Computed values

Formula	Space group	Theory	Density [g/cm³]	Mean distance to the nearest neighbour [Å]	Lattice constant a [Å]	Lattice constant c [Å]	Mean distance from the Ti site to its 6 nearest neighbours [Å]
Ca2SrTi2O7	I4/mmm	r2SCAN meta-GGA	4.251	2.052	3.869	19.60	1.944